formula & space group & theory & result \\
\hline
Ti$_{3}$Co$_{2}$Ga$_{3}$ & P$\bar{6}$2m & r2SCAN+rVV10 & mean atomic volume 14.0 Å³ per atom \\
PbSc$_{2}$HfO$_{6}$ & R3 & MACE-MPA-0 (machine-learned potential) & Voigt–Reuss–Hill shear modulus 57.65 GPa; VRH Young's modulus 152.2 GPa; C11 245.3 GPa; C12 124.4 GPa; C13 87.75 GPa; C33 197.2 GPa \\